In<sub>2</sub>TeS<sub>2</sub> (space group Cmc2<sub>1</sub>, No. 36); r²SCAN+rVV10; hole mass in the lightest direction: 1.89 mₑ; hole mass in the heaviest direction: 34.98 mₑ; distance from the holes' edge to the other spin's: 0.00 eV; holes' distance to the next band at their edge: 0.14 eV
TiPtSr<sub>2</sub>O<sub>6</sub> (space group I4/m, No. 87), fluorine in an interstitial position (F<sub>i</sub>); the study of a defect (r²SCAN, against HSE06's band edges, with one trapped carrier's self-interaction removed); defect's formation energy in mid-gap, under the growth that favours it: 3.44 eV; interstitial's formation energy in mid-gap, from its element: -0.21 eV
FeCs<sub>3</sub>O<sub>3</sub>(11-1) slab (space group P2<sub>1</sub>/c, No. 14); DFT-r2SCAN; ionization energy: 1.40 eV
baddeleyite-type tantalum oxynitride; DFT-PBEsol; bulk modulus: 290 GPa
UMoSi (space group Pnma), (112) surface; DFT-r2SCAN; work function: 3.83 eV
In2Te2S (space group Imm2); r²SCAN+rVV10; shear modulus: 14 GPa; Young's modulus: 36 GPa
ullmannite-type IrSbSe (space group P2<sub>1</sub>3, No. 198); r²SCAN with spin-orbit coupling; spin splitting at the valence edge in r2SCAN: 173 meV; spin splitting at the conduction edge in r2SCAN: 72 meV; valley splitting of the valence edge in r2SCAN: 0.000 meV
stillwellite-type PrGeBO5 (space group P31); DFT-HSE06 (remark: 4f levels left out); computed least direct gap: 6.09 eV; computed band gap with spin-orbit coupling: 6.05 eV
Mg2CdTe3 (space group Cmc21); r²SCAN+rVV10; formation energy: -0.86 eV per atom
Ga<sub>4</sub>GeSb<sub>2</sub>Se(102) slab (space group I-42m, No. 121); the study of adsorption in HSE06 (starting from r²SCAN+rVV10's structures); adsorption energy of CO by HSE06: -0.24 eV
CuIr<sub>2</sub>La<sub>6</sub>(10-11) slab (space group P-31m, No. 162); DFT-PBEsol; work function: 2.79 eV
Co<sub>5</sub>Fe (space group P-3m1, No. 164); DFT-r2SCAN; formation energy: -0.07 eV per atom